First-principles data

When Ga(OH)2(H2O)-OIn(OH)2(H2O)(aq) (starting structure, before any attack on the bond at the dash) is calculated with B3LYP-D4/C-PCM, the length of the Ga–O bond to the leaving group is 1.930 angstrom.